{"formula": "ordered Ba0.5Ca0.5Au2In", "sg": "No. 166", "xc": "r²SCAN", "density of states at the Fermi level with spin-orbit coupling [per eV per atom]": 0.48}
{"formula": "ordered Cs0.5Rb0.5Br", "sg": "No. 123", "xc": "r²SCAN+rVV10", "electron effective mass for density of states calculations [m₀]": 0.32, "CB effective density of states at 300 K [per cm³]": 4.5e+18, "energy separation to the next conduction band [eV]": 0.31, "valence-band hole effective mass [m₀]": 1.7, "density-of-states mass md* for holes [m₀]": 5.1, "effective DOS Nv (T = 300 K) [per cm³]": 2.9e+20}
{"formula": "Mg3PtZn", "sg": "No. 59", "xc": "r²SCAN", "C11 [GPa]": 127, "C12 [GPa]": 38.5, "C13 [GPa]": 65.1, "C22 [GPa]": 91.1, "C23 [GPa]": 49.4, "C33 [GPa]": 105}
{"formula": "Pb8Zr5Ti3O24", "sg": "Pm", "xc": "r²SCAN", "average net Bader charge per Pb atom [e]": 1.39, "average net Bader charge per Zr atom [e]": 2.65, "average net Bader charge per Ti atom [e]": 2.31, "average net Bader charge per O atom [e]": -1.31}
{"formula": "C6H10NNaO9S", "sg": "No. 2", "xc": "r²SCAN+rVV10", "mh* (∥ a) [m₀]": 6.1, "hole effective mass at 5° from the normal to the ac plane [m₀]": 34}
{"formula": "Mg2Sn9Sr3", "sg": "No. 71", "xc": "r²SCAN", "calculated Eg^SOC [eV]": 0.00}
{"formula": "AuIn6La", "sg": "No. 123", "xc": "r²SCAN", "remark": "metallic, and in good metals electrons carry most of the heat", "B/G": 4.59, "longitudinal sound velocity [km/s]": 3.12, "sound velocity vT (shear mode) [km/s]": 1.28, "average speed of sound [km/s]": 1.45, "TD [K]": 145, "minimum lattice thermal conductivity κ_min [W/mK]": 0.36}
{"formula": "FeIr2", "sg": "No. 63", "xc": "r²SCAN", "modulus of the Fe atomic spin moment with SO coupling [μB]": 3.10}
{"formula": "CdPb4Rb3", "sg": "No. 59", "xc": "r²SCAN", "electric field gradient Vzz at Cd [×10²¹ V/m²]": -13.6, "asymmetry parameter of the electric field gradient at Cd": 0.53}
{"formula": "BMgNiRh2", "sg": "No. 123", "xc": "r²SCAN", "magnetic moment [μB per atom]": 0.2}
{"formula": "Al6MnRu5", "sg": "No. 65", "xc": "r²SCAN", "Fermi-level density of states [per eV per atom]": 0.40}
{"formula": "HfMgN4Zr2", "sg": "No. 10", "xc": "r²SCAN", "remark": "metallic, and in good metals electrons carry most of the heat", "B/G": 1.42, "longitudinal sound velocity [km/s]": 7.61, "sound velocity vT (shear mode) [km/s]": 4.59, "average speed of sound [km/s]": 5.07, "TD [K]": 667, "minimum lattice thermal conductivity κ_min [W/mK]": 1.8}